DFT results

transition-state theory on rev-vdW-DF2 with r2SCAN+rVV10's prefactor predicts that a single Mo atom adsorbed on monolayer 1T-HfS2 (remark: the same calculation in r2SCAN+rVV10 missed its lab check on barriers; assumes that the spin changes freely along the path) has a per-path rate constant for hopping in the lowest-barrier direction at 25 °C of 9.4e-13 s⁻¹, a per-path rate constant for hopping in the lowest-barrier direction at 100 °C of 9.2e-08 s⁻¹, a per-path rate constant for hopping in the lowest-barrier direction at 250 °C of 0.045 s⁻¹ and a per-path rate constant for hopping in the lowest-barrier direction at 400 °C of 65 s⁻¹.
transition-state theory on r2SCAN+rVV10 predicts that the Co monomer on a monolayer of Pt strained pseudomorphically to Ru(0001) (remark: not checked against measurements; the added element's arrangement is assumed) has a per-path rate constant for hopping in the lowest-barrier direction at 25 °C of 7e+10 s⁻¹.
transition-state theory on RPBE predicts that a single Ir adatom on 2 ML pseudomorphic Cu/Ir(111) (remark: not checked against measurements; the adatom is metastable, as it's lower once it enters or rearranges the surface; it's partly embedded in the top layer; the added element's arrangement is assumed; the prefactor is assumed, and may be tenfold off) has a per-path rate constant for hopping in the lowest-barrier direction at 25 °C of 2.6e+10 s⁻¹, a per-path rate constant for hopping in the lowest-barrier direction at 100 °C of 9.7e+10 s⁻¹ and a per-path rate constant for hopping in the lowest-barrier direction at 250 °C of 4.8e+11 s⁻¹.
transition-state theory on PBEsol with r2SCAN+rVV10's prefactor predicts that a single Au adatom on the Cu(100) surface (remark: the same calculation in r2SCAN+rVV10 missed its lab check on barriers) has a per-path rate constant for hopping in the lowest-barrier direction at 25 °C of 82 s⁻¹, a per-path rate constant for hopping in the lowest-barrier direction at 100 °C of 10000 s⁻¹, a per-path rate constant for hopping in the lowest-barrier direction at 250 °C of 2.4e+06 s⁻¹ and a per-path rate constant for hopping in the lowest-barrier direction at 400 °C of 5.1e+07 s⁻¹.
transition-state theory on r2SCAN+rVV10 gives the Co monomer on a monolayer of W strained pseudomorphically to Mo(110) (remark: not checked against measurements; functionals disagree on its spin; the added element's arrangement is assumed) a per-path rate constant for hopping in the lowest-barrier direction at 25 °C of 1400 s⁻¹, a per-path rate constant for hopping in the lowest-barrier direction at 100 °C of 100000 s⁻¹, a per-path rate constant for hopping in the lowest-barrier direction at 250 °C of 1.4e+07 s⁻¹ and a per-path rate constant for hopping in the lowest-barrier direction at 400 °C of 2.1e+08 s⁻¹.
transition-state theory on r2SCAN+rVV10 with rev-vdW-DF2's prefactor predicts that a lone Co adatom on the bare (001) facet of tetragonal W2N (isotypic with β-Mo2N) (remark: this method missed its lab check on barriers; the adatom is metastable, as it's lower once it enters or rearranges the surface; the slab's magnetism may be an artefact; the surface is metastable, as it has a lower form) has a per-path rate constant for hopping in the lowest-barrier direction at 25 °C of 0.0011 s⁻¹, a per-path rate constant for hopping in the lowest-barrier direction at 100 °C of 1.4 s⁻¹, a per-path rate constant for hopping in the lowest-barrier direction at 250 °C of 5000 s⁻¹ and a per-path rate constant for hopping in the lowest-barrier direction at 400 °C of 470000 s⁻¹.
transition-state theory on RPBE with r2SCAN+rVV10's prefactor predicts that a single W adatom on W(110) with Cu in a quarter of its top layer (remark: not checked against measurements; the added element's arrangement is assumed) has a per-path rate constant for hopping in the lowest-barrier direction at 25 °C of 4.8e-10 s⁻¹, a per-path rate constant for hopping in the lowest-barrier direction at 100 °C of 1.1e-05 s⁻¹, a per-path rate constant for hopping in the lowest-barrier direction at 250 °C of 1.1 s⁻¹ and a per-path rate constant for hopping in the lowest-barrier direction at 400 °C of 610 s⁻¹.
transition-state theory on r2SCAN+rVV10 with PBEsol's prefactor gives a single Ru adatom on the V(110) surface (remark: this method missed its lab check on barriers; the slab's magnetism may be an artefact) a per-path rate constant for hopping in the lowest-barrier direction at 25 °C of 2.4e+06 s⁻¹, a per-path rate constant for hopping in the lowest-barrier direction at 100 °C of 3.5e+07 s⁻¹, a per-path rate constant for hopping in the lowest-barrier direction at 250 °C of 7.7e+08 s⁻¹ and a per-path rate constant for hopping in the lowest-barrier direction at 400 °C of 4.3e+09 s⁻¹.
transition-state theory on r2SCAN+rVV10 with PBEsol's prefactor gives a single Rh adatom on Rh(111) at an C coverage of 0.25 ML (remark: not checked against measurements; the slab's magnetism may be an artefact; the added element's arrangement is assumed) a per-path rate constant for hopping in the lowest-barrier direction at 25 °C of 2.9e-12 s⁻¹, a per-path rate constant for hopping in the lowest-barrier direction at 100 °C of 2.1e-07 s⁻¹, a per-path rate constant for hopping in the lowest-barrier direction at 250 °C of 0.074 s⁻¹ and a per-path rate constant for hopping in the lowest-barrier direction at 400 °C of 87 s⁻¹.
transition-state theory on RPBE with PBEsol's prefactor predicts that a single Cu adatom on Ta(110) with Ti in a quarter of its top layer (remark: not checked against measurements; the added element's arrangement is assumed) has a per-path rate constant for hopping in the lowest-barrier direction at 25 °C of 5.8e+06 s⁻¹, a per-path rate constant for hopping in the lowest-barrier direction at 100 °C of 7.2e+07 s⁻¹, a per-path rate constant for hopping in the lowest-barrier direction at 250 °C of 1.3e+09 s⁻¹ and a per-path rate constant for hopping in the lowest-barrier direction at 400 °C of 6.3e+09 s⁻¹.
transition-state theory on PBEsol with r2SCAN+rVV10's prefactor predicts that a single Cu adatom on clean α-Al2O3(0001) (remark: the same calculation in r2SCAN+rVV10 missed its lab check on barriers) has a per-path rate constant for hopping in the lowest-barrier direction at 25 °C of 2.5e+08 s⁻¹, a per-path rate constant for hopping in the lowest-barrier direction at 100 °C of 1.5e+09 s⁻¹, a per-path rate constant for hopping in the lowest-barrier direction at 250 °C of 1.1e+10 s⁻¹ and a per-path rate constant for hopping in the lowest-barrier direction at 400 °C of 3.5e+10 s⁻¹.
transition-state theory on rev-vdW-DF2 with r2SCAN+rVV10's prefactor gives a single Cr adatom on 1L-MoS2 (remark: the same calculation in r2SCAN+rVV10 missed its lab check on barriers) a per-path rate constant for hopping in the lowest-barrier direction at 25 °C of 1.3e+08 s⁻¹, a per-path rate constant for hopping in the lowest-barrier direction at 100 °C of 1e+09 s⁻¹, a per-path rate constant for hopping in the lowest-barrier direction at 250 °C of 1.1e+10 s⁻¹ and a per-path rate constant for hopping in the lowest-barrier direction at 400 °C of 4.3e+10 s⁻¹.
transition-state theory on rev-vdW-DF2 with r2SCAN+rVV10's prefactor gives a single Mo atom adsorbed on clean TaC(100) (remark: the same calculation in r2SCAN+rVV10 missed its lab check on barriers; only a scale, as the barrier is under 3 kT) a per-path rate constant for hopping in the lowest-barrier direction at 400 °C of 8.2e+10 s⁻¹.
transition-state theory on RPBE gives a single N adatom on the Fe(100) surface (remark: the same calculation in r2SCAN+rVV10 missed its lab check on barriers) a per-path rate constant for hopping in the lowest-barrier direction at 25 °C of 5.5e-06 s⁻¹, a per-path rate constant for hopping in the lowest-barrier direction at 100 °C of 0.025 s⁻¹, a per-path rate constant for hopping in the lowest-barrier direction at 250 °C of 360 s⁻¹ and a per-path rate constant for hopping in the lowest-barrier direction at 400 °C of 73000 s⁻¹.
transition-state theory on RPBE with r2SCAN+rVV10's prefactor predicts that Cu/WC(0001) (W-terminated, clean), single adatom (remark: the same calculation in r2SCAN+rVV10 missed its lab check on barriers; only a scale, as the barrier is under 3 kT) has a per-path rate constant for hopping in the lowest-barrier direction at 400 °C of 1.2e+11 s⁻¹.
transition-state theory on PBEsol with r2SCAN+rVV10's prefactor gives a single Co adatom on Ag(111) (remark: the same calculation in r2SCAN+rVV10 missed its lab check on barriers; only a scale, as the barrier is under 3 kT) a per-path rate constant for hopping in the lowest-barrier direction at 25 °C of 1.3e+11 s⁻¹, a per-path rate constant for hopping in the lowest-barrier direction at 100 °C of 2.3e+11 s⁻¹, a per-path rate constant for hopping in the lowest-barrier direction at 250 °C of 4.3e+11 s⁻¹ and a per-path rate constant for hopping in the lowest-barrier direction at 400 °C of 6.1e+11 s⁻¹.
transition-state theory on RPBE with rev-vdW-DF2's prefactor predicts that a single Cu adatom on bare θ-TaN(0001), ending in Ta (remark: the same calculation in r2SCAN+rVV10 missed its lab check on barriers) has a per-path rate constant for hopping in the lowest-barrier direction at 25 °C of 6.5e+09 s⁻¹, a per-path rate constant for hopping in the lowest-barrier direction at 100 °C of 2.1e+10 s⁻¹ and a per-path rate constant for hopping in the lowest-barrier direction at 250 °C of 7.7e+10 s⁻¹.
transition-state theory on RPBE with r2SCAN+rVV10's prefactor gives a single Cu adatom on the Pt(111) surface (remark: the same calculation in r2SCAN+rVV10 missed its lab check on barriers; only a scale, as the barrier is under 3 kT) a per-path rate constant for hopping in the lowest-barrier direction at 400 °C of 1.5e+11 s⁻¹.
transition-state theory on RPBE gives a single Cu adatom on Co(0001) with 0.25 ML Zn substituted into the top layer (remark: not checked against measurements; the added element's arrangement is assumed) a per-path rate constant for hopping in the lowest-barrier direction at 25 °C of 2e+06 s⁻¹, a per-path rate constant for hopping in the lowest-barrier direction at 100 °C of 3.1e+07 s⁻¹, a per-path rate constant for hopping in the lowest-barrier direction at 250 °C of 7.3e+08 s⁻¹ and a per-path rate constant for hopping in the lowest-barrier direction at 400 °C of 4.2e+09 s⁻¹.
transition-state theory on RPBE with r2SCAN+rVV10's prefactor predicts that a single Ni adatom on bare TiN(100) (remark: the same calculation in r2SCAN+rVV10 missed its lab check on barriers; the program warned about an electronic state) has a per-path rate constant for hopping in the lowest-barrier direction at 25 °C of 130000 s⁻¹, a per-path rate constant for hopping in the lowest-barrier direction at 100 °C of 3.2e+06 s⁻¹, a per-path rate constant for hopping in the lowest-barrier direction at 250 °C of 1.3e+08 s⁻¹ and a per-path rate constant for hopping in the lowest-barrier direction at 400 °C of 1e+09 s⁻¹.
transition-state theory on rev-vdW-DF2 with r2SCAN+rVV10's prefactor predicts that a single Cu atom adsorbed on clean MgO(100) (remark: the same calculation in r2SCAN+rVV10 missed its lab check on barriers) has a per-path rate constant for hopping in the lowest-barrier direction at 25 °C of 18000 s⁻¹, a per-path rate constant for hopping in the lowest-barrier direction at 100 °C of 730000 s⁻¹, a per-path rate constant for hopping in the lowest-barrier direction at 250 °C of 4.9e+07 s⁻¹ and a per-path rate constant for hopping in the lowest-barrier direction at 400 °C of 5.1e+08 s⁻¹.
transition-state theory on RPBE with r2SCAN+rVV10's prefactor predicts that a single Mo_ad on clean NiSi(010) (standard Pnma setting, b shorter than a and c) (remark: the same calculation in r2SCAN+rVV10 missed its lab check on barriers; the thin slab distorts; the surface is metastable, as it has a lower form) has a per-path rate constant for hopping in the lowest-barrier direction at 25 °C of 1.8e-18 s⁻¹, a per-path rate constant for hopping in the lowest-barrier direction at 100 °C of 2.6e-12 s⁻¹, a per-path rate constant for hopping in the lowest-barrier direction at 250 °C of 2.7e-05 s⁻¹ and a per-path rate constant for hopping in the lowest-barrier direction at 400 °C of 0.21 s⁻¹.
transition-state theory on rev-vdW-DF2 with r2SCAN+rVV10's prefactor gives a single Cu adatom on 1L-MoSe2 (remark: the same calculation in r2SCAN+rVV10 missed its lab check on barriers) a per-path rate constant for hopping in the lowest-barrier direction at 25 °C of 1.8e+09 s⁻¹, a per-path rate constant for hopping in the lowest-barrier direction at 100 °C of 8.8e+09 s⁻¹, a per-path rate constant for hopping in the lowest-barrier direction at 250 °C of 5.5e+10 s⁻¹ and a per-path rate constant for hopping in the lowest-barrier direction at 400 °C of 1.5e+11 s⁻¹.
transition-state theory on rev-vdW-DF2 with r2SCAN+rVV10's prefactor gives a single Ni adatom on monolayer WSe2 (remark: the same calculation in r2SCAN+rVV10 missed its lab check on barriers) a per-path rate constant for hopping in the lowest-barrier direction at 25 °C of 0.00052 s⁻¹, a per-path rate constant for hopping in the lowest-barrier direction at 100 °C of 0.88 s⁻¹, a per-path rate constant for hopping in the lowest-barrier direction at 250 °C of 4200 s⁻¹ and a per-path rate constant for hopping in the lowest-barrier direction at 400 °C of 460000 s⁻¹.